Computed values

* initially bare cubic TaN(100), then modified (added F: 5.2 per nm²), recoil ejection of F from the surface, single recoil event of 6.21 eV, outermost F knocked outward at 0° to the surface normal, 1 F-Ta bond to the substrate, 0.77 nm² supercell at 0 K: r²SCAN molecular dynamics (remark: the fragment may still share charge with the slab where its flight was stopped) pull-back force on F at 7.09 fs 3.59 eV/Å, pull-back force on F at 15.59 fs 2.65 eV/Å, pull-back force on F at 24.29 fs 1.67 eV/Å, pull-back force on F at 36.88 fs 0.66 eV/Å, pull-back force on F at 51.23 fs 0.33 eV/Å